Calculated properties

## interfacial Pd in the Cu(111)/Ti-TiN(111) coincidence interface (Ti-terminated TiN), substituting for Cu 1.1 Å from the interface plane, one solute atom per 0.66 nm², matched at 4:3 surface cells, rotated by 30°, TiN strained by -2.4% and -2.4%
r2SCAN meta-GGA results
remark: not checked against measurements; an idealized interface, with no sites tried inside the TiN
E_seg vs. substitutional solute in bulk Cu (E_seg < 0: segregation favored): -0.08 eV

## In at the coincidence interface of Cu(111) with Ta-terminated trigonal Ta2N(0001), one solute atom per 0.72 nm², matched at 13:9 surface cells, rotated by 13.9°, Ta2N strained by -1.2% and -1.2%
r2SCAN meta-GGA results
remark: not checked against measurements; an idealized interface, with no sites tried inside the Ta2N
E_seg at the most favorable segregation site, relative to a substitutional site in bulk Cu (negative if bound): -0.24 eV

## Au at the fcc Cu Σ5 (310)[001] symmetric tilt GB, one solute per 0.81 nm² of boundary area
DFT (PBEsol) results
remark: the same calculation in r2SCAN missed its lab check
E_seg at the most favorable segregation site, relative to a substitutional site in bulk Cu (negative if bound): -0.68 eV

## Ru at the coincidence interface of Cu(111) with Ru(0001), one solute per 0.72 nm² of interface, lattice-matched at 13:12 surface cells with a 16.1° twist, mismatch strain of -2.7% and -2.7% taken up by Ru
RPBE results
remark: not checked against measurements; an idealized interface, with no sites tried inside the Ru
E_seg at the most favorable segregation site, relative to a substitutional site in bulk Cu (negative if bound): -0.40 eV

## Mg at the Cu(111)/3C-SiC(111) coincidence interface with Si-terminated SiC, areal solute density 1/0.72 nm⁻², commensurate 13:9 surface cells, θ = 13.9°, ε(SiC) = -1.4%, -1.4%
r2SCAN meta-GGA results
remark: not checked against measurements; an idealized interface, with no sites tried inside the SiC
E_seg at the most favorable segregation site, relative to a substitutional site in bulk Cu (negative if bound): -0.27 eV

## Co at the coincidence interface of Cu(111) with N-terminated WC-type TaN(0001), substituting for Cu 0.8 Å from the interface plane, one solute atom per 0.66 nm², matched at 4:3 surface cells, rotated by 30°, TaN strained by -0.6% and -0.6%
r2SCAN meta-GGA results
remark: not checked against measurements; an idealized interface, with no sites tried inside the TaN
E_seg vs. substitutional solute in bulk Cu (E_seg < 0: segregation favored): -0.39 eV

## Mo at the coincidence interface of Cu(111) with β-Si3N4(0001), one solute atom per 0.50 nm², matched at 9:1 surface cells, rotated by 0°, Si3N4 strained by -0.3% and -0.3%
RPBE results
remark: not checked against measurements; an idealized interface, with no sites tried inside the Si3N4
E_seg at the most favorable segregation site, relative to a substitutional site in bulk Cu (negative if bound): -0.64 eV